Computed values

With B2GP-PLYP-D3(BJ)//ωB97X-D3(BJ), we obtain for the gas-phase electron-impact dissociative ionization e + CoI(CO)2 → CoI(CO)⁺ + CO + 2e (remark: not checked against measurements; a ground state's spin is unsure) a thermodynamic threshold (T = 0 K) of 10.02 eV.

Calculations on the electron-induced dipolar dissociation of gaseous H3PO4 into PO(OH)2⁺ and OH⁻ (parent molecule: phosphoric acid) with PBE0-D3(BJ)//ωB97X-D3(BJ) (remark: not checked against measurements) yield a thermodynamic threshold (T = 0 K) of 11.56 eV.

Calculations on the gas-phase electron-impact dissociative ionization WOS2 + e⁻ → S⁺ + WOS + 2e⁻ with B2GP-PLYP-D3(BJ)//ωB97X-D3(BJ) (remark: not checked against measurements; a ground state's spin is unsure) yield a thermodynamic threshold (T = 0 K) of 15.19 eV.

With B2GP-PLYP-D3(BJ)//ωB97X-D3(BJ), we obtain for Cu⁺ production in the gas phase through e⁻ + CuO → Cu⁺ + O + 2e⁻ (remark: not checked against measurements) a thermodynamic threshold (T = 0 K) of 10.51 eV.

Calculations on the gas-phase dissociative electron attachment e⁻ + SnH3(OH) → SnH3 + OH⁻ with B2GP-PLYP-D3(BJ)//ωB97X-D3(BJ) (remark: not checked against measurements) yield a thermodynamic threshold (T = 0 K) of 2.10 eV.

Calculations on the gas-phase dissociative ionization e⁻ + AlHMeCl → AlHCl⁺ + CH3 + 2 e⁻ with B2GP-PLYP-D3(BJ)//ωB97X-D3(BJ) (remark: not checked against measurements) yield a thermodynamic threshold (T = 0 K) of 10.86 eV.

Calculations on the gas-phase dissociative electron attachment e⁻ + AlCl(OEt) → AlCl⁻ + OEt with CCSD(T)//ωB97X-D3(BJ) (remark: not checked against measurements; a structure keeps a stray imaginary mode) yield a thermodynamic threshold (T = 0 K) of 2.70 eV.

Calculations on F atom elimination from GeHF2 upon gas-phase electron capture to leave the GeHF⁻ anion with r²SCAN-D4//ωB97X-D3(BJ) (remark: not checked against measurements) yield a thermodynamic threshold (T = 0 K) of 2.94 eV.

With ωB97M-V//ωB97X-D3(BJ), we obtain for the gas-phase dissociative ionization e⁻ + ZnCl(OPh) → ZnCl + OPh⁺ + 2 e⁻ (remark: not checked against measurements) a thermodynamic threshold (T = 0 K) of 11.44 eV.

Calculations on the gas-phase ion-pair formation e⁻ + WCl5(NCMe) → WCl4(NCMe)⁺ + Cl⁻ + e⁻ (NCMe: acetonitrile) with ωB97M-V//ωB97X-D3(BJ) (remark: not checked against measurements) yield a thermodynamic threshold (T = 0 K) of 6.35 eV.

Calculations on the gas-phase dissociative electron attachment e⁻ + Ta(O)Me2 → TaMe2 + O⁻ with ωB97M-V//ωB97X-D3(BJ) (remark: not checked against measurements) yield a thermodynamic threshold (T = 0 K) of 6.66 eV.

Calculations on the gas-phase dissociative electron attachment e⁻ + P(tBu)Cl2 → PCl2 + tBu⁻ with ωB97M-V//ωB97X-D3(BJ) (remark: not checked against measurements) yield a thermodynamic threshold (T = 0 K) of 2.93 eV.

With B2GP-PLYP-D3(BJ)//ωB97X-D3(BJ), we obtain for O atom elimination from SeOF3 upon gas-phase electron capture to leave the SeF3⁻ anion (remark: not checked against measurements) a thermodynamic threshold (T = 0 K) of -0.61 eV.

Calculations on the gas-phase ion-pair formation e⁻ + SnMe(SiH3) → SnMe⁺ + SiH3⁻ + e⁻ with CCSD(T)//ωB97X-D3(BJ) (remark: not checked against measurements) yield a thermodynamic threshold (T = 0 K) of 7.58 eV.

With CCSD(T)//ωB97X-D3(BJ), we obtain for the gas-phase dissociative ionization e⁻ + YMeCl2 → YCl2⁺ + CH3 + 2 e⁻ (remark: not checked against measurements) a thermodynamic threshold (T = 0 K) of 9.53 eV.

With r²SCAN-D4//ωB97X-D3(BJ), we obtain for the gas-phase dissociative ionization e⁻ + BiF4 → BiF3 + F⁺ + 2 e⁻ (remark: not checked against measurements) a thermodynamic threshold (T = 0 K) of 18.79 eV.

With r²SCAN-D4//ωB97X-D3(BJ), we obtain for the gas-phase dissociative electron attachment e⁻ + SiH3(iPr-amd) → SiH3 + iPr-amd⁻ (iPr-amd: N,N'-diisopropylacetamidinato) (remark: not checked against measurements) a thermodynamic threshold (T = 0 K) of 1.74 eV.

Calculations on the electron-induced breakup of a free MoH2F molecule into structurally rearranged MoH2⁺, a neutral fluorine atom and 2 outgoing electrons with B2GP-PLYP-D3(BJ)//ωB97X-D3(BJ) (remark: not checked against measurements) yield a thermodynamic threshold (T = 0 K) of 12.16 eV.

Calculations on the gas-phase electron-impact dissociative ionization AlH(AsH3) + e⁻ → AsH3⁺ + AlH + 2e⁻ with B2GP-PLYP-D3(BJ)//ωB97X-D3(BJ) (remark: not checked against measurements; the neutral has a lower form) yield a thermodynamic threshold (T = 0 K) of 9.85 eV.

With CCSD(T)//ωB97X-D3(BJ), we obtain for the gas-phase dissociative ionization e⁻ + WF(OH) → WF + OH⁺ + 2 e⁻ (remark: not checked against measurements; a ground state's spin is unsure) a thermodynamic threshold (T = 0 K) of 18.34 eV.

Calculations on the gas-phase dissociative ionization e⁻ + BH(OH)2 → BH(OH) + OH⁺ + 2 e⁻ with PBE0-D3(BJ)//ωB97X-D3(BJ) (remark: not checked against measurements) yield a thermodynamic threshold (T = 0 K) of 19.16 eV.

Calculations on the gas-phase ion-pair formation e⁻ + n-C3F7OCF=CF2 → n-C3F7⁺ + CF2CFO⁻ + e⁻ (parent molecule: perfluoro(propyl vinyl ether)) with ωB97M-V//ωB97X-D3(BJ) (remark: not checked against measurements) yield a thermodynamic threshold (T = 0 K) of 9.19 eV.

Calculations on the gas-phase dissociative electron attachment e⁻ + SiCl2(OiPr) → SiCl2 + OiPr⁻ with B2GP-PLYP-D3(BJ)//ωB97X-D3(BJ) (remark: not checked against measurements) yield a thermodynamic threshold (T = 0 K) of 1.44 eV.

Calculations on the gas-phase dissociative electron attachment e⁻ + Sn(allyl) → Sn⁻ + allyl with ωB97M-V//ωB97X-D3(BJ) (remark: not checked against measurements) yield a thermodynamic threshold (T = 0 K) of 0.89 eV.

With r²SCAN-D4//ωB97X-D3(BJ), we obtain for the gas-phase electron-impact dissociative ionization e + SiH2(C2H4) → SiH2⁺ + C2H4 + 2e (remark: not checked against measurements) a thermodynamic threshold (T = 0 K) of 11.07 eV.

Calculations on dissociative electron capture by gaseous SbH2F to give SbH2 + F⁻ with B2GP-PLYP-D3(BJ)//ωB97X-D3(BJ) (remark: not checked against measurements) yield a thermodynamic threshold (T = 0 K) of 0.94 eV.

Calculations on the gas-phase dissociative ionization e⁻ + GeMe3(SiMe3) → GeMe2(SiMe3) + CH3⁺ + 2 e⁻ with ωB97M-V//ωB97X-D3(BJ) (remark: not checked against measurements) yield a thermodynamic threshold (T = 0 K) of 13.01 eV.

Calculations on the gas-phase ion-pair formation e⁻ + ZrF4(CO) → ZrF3(CO)⁺ + F⁻ + e⁻ with ωB97M-V//ωB97X-D3(BJ) (remark: not checked against measurements) yield a thermodynamic threshold (T = 0 K) of 10.30 eV.

Calculations on the gas-phase dissociative electron attachment e⁻ + Si(CH2Ph)F3 → Si(CH2Ph)F2 + F⁻ with ωB97M-V//ωB97X-D3(BJ) (remark: not checked against measurements) yield a thermodynamic threshold (T = 0 K) of 3.70 eV.

Calculations on the gas-phase ion-pair formation e⁻ + InH2(NMe3) → InH2⁻ + NMe3⁺ + e⁻ with CCSD(T)//ωB97X-D3(BJ) (remark: not checked against measurements) yield a thermodynamic threshold (T = 0 K) of 7.25 eV.

Calculations on the gas-phase dissociative electron attachment e⁻ + TaCl4(StBu) → TaCl4⁻ + StBu with B2GP-PLYP-D3(BJ)//ωB97X-D3(BJ) (remark: not checked against measurements; a ground state's spin is unsure) yield a thermodynamic threshold (T = 0 K) of 1.22 eV.

Calculations on the gas-phase dissociative ionization e⁻ + CoCl2(SMe2) → CoCl2 + Me2S⁺ + 2 e⁻ with ωB97M-V//ωB97X-D3(BJ) (remark: not checked against measurements) yield a thermodynamic threshold (T = 0 K) of 9.54 eV.